Calculated properties

At the AM05 level, an Ag_S center in orthorhombic indium monosulfide (1/16 substitution) (remark: doubtful: it includes the strain energy of another functional's geometry) shows a substitution energy of 2.49 eV.